Computed values

When Cu₃PTe₄ (P4̄3m) is calculated with DFT (r2SCAN), the mass per unit volume is 5.909 g/cc, the average nearest-neighbour interatomic distance is 2.547 Å, the lattice constant a is 5.903 Å and the average nearest-neighbor distance at the 4-coordinate Te site is 2.557 Å.
When Al₃Ga₂Sb₂As₃ (Cm) (biaxially strained by -0.5% in the (001) plane) is calculated with hybrid DFT (HSE06), the lowest q = 0 optical phonon frequency ν_opt (minus sign if imaginary) is 56.90 1/cm.
When ordered W₁.₅Mo₁.₅Ru (P4̄m2) is calculated with SOGGA, the V/N is 15.0 Å³/atom.
When CsTaAs₂ (I4̄2d) is calculated with PET-MAD-S 1.6 (machine-learned potential) (remark: doubtful: it relaxed to a cell whose proportions differ from the given one's by over 8%), the V/N is 36.4 Å³/atom.